formula & space group & theory & strongest infrared line [cm-1] & strongest infrared line's intensity [km/mol] & total infrared intensity [km/mol] & highest polar longitudinal frequency [cm-1] \\
\hline
SrGeN2 & I-42d & DFT-r2SCAN & 522 & 1840 & 3976 & 805 \\
PbNi(SeO3)2 & Cmc21 & r2SCAN+U and HSE06 & 700 & 1022 & 5850 & 821 \\
Zn$_{4}$TeSe$_{3}$ & P$\bar{4}$3m & r2SCAN+rVV10 and r2SCAN & 201 & 1065 & 1325 & 240 \\
anti-Ruddlesden-Popper Sr$_{4}$P$_{2}$O & - & r2SCAN+rVV10 and r2SCAN & 134 & 1631 & 4358 & 428 \\
ScYSi$_{2}$O$_{7}$ & C2 & DFT-r2SCAN & 915 & 2143 & 10125 & 1128 \\
SrGa4O7 & C2/c & DFT-r2SCAN & 647 & 1045 & 6573 & 854 \\
CdZn4Te4Se & Imm2 & r2SCAN+rVV10 and r2SCAN & 176 & 238 & 1438 & 226 \\
Au$_{2}$S & Pn$\bar{3}$m & DFT-r2SCAN & 96 & 5.01 & 7.37 & 399 \\
CrF$_{3}$ & P4/mbm & r2SCAN+U and HSE06 & 541 & 1080 & 1909 & 748 \\
MoZnTeO$_{6}$ & P2$_{1}$2$_{1}$2 & r2SCAN+rVV10 and r2SCAN & 660 & 1588 & 8645 & 982 \\
Al$_{2}$MgSi$_{6}$O$_{16}$ & P1 & DFT-r2SCAN & 1133 & 2478 & 18606 & 1252 \\
Bi$_{3}$SbO$_{7}$ & P$\bar{1}$ & DFT-r2SCAN & 289 & 1026 & 11282 & 712 \\
In$_{4}$ZnP$_{4}$S & R3m & r2SCAN+rVV10 and r2SCAN & 314 & 1564 & 3692 & 366 \\
langasite-type NbGa$_{3}$Ba$_{3}$Si$_{2}$O$_{14}$ & - & DFT-r2SCAN & 419 & 2317 & 18401 & 1028 \\
Ruddlesden–Popper TiNdNaO$_{4}$ & P4/nmm & DFT-r2SCAN & 328 & 2514 & 7272 & 913 \\
VIn$_{2}$O$_{5}$ & Pna2$_{1}$ & PBEsol+U & 654 & 1871 & 8847 & 791 \\
BaBi2F12 & P-1 & r2SCAN+rVV10 and r2SCAN & 538 & 403 & 2413 & 617 \\
BaGd2S4 & Pnma & r2SCAN+rVV10 and HSE06 & 186 & 1189 & 3303 & 332 \\
Co$_{2}$Na$_{4}$Rb$_{2}$O$_{5}$ & P4$_{2}$/mnm & r2SCAN+U and HSE06 & 612 & 1464 & 4719 & 716 \\
Cd₄TeSeS₂ & I4̄2m, no. 121 & r2SCAN+rVV10 and r2SCAN & 246 & 768 & 1859 & 278 \\
Ga$_{2}$FeS$_{4}$ & P$\bar{3}$m1 & r2SCAN+rVV10 and PBEsol+U & 287 & 921 & 1764 & 421 \\
RhY$_{2}$SbO$_{7}$ & Imma & DFT-r2SCAN & 414 & 1254 & 8278 & 770 \\
Pb(AsF6)F & P-1 & r2SCAN+rVV10 and r2SCAN & 674 & 347 & 2356 & 747 \\
ZrTaP$_{3}$O$_{12}$ & R3c & DFT-r2SCAN & 927 & 5832 & 24179 & 1270 \\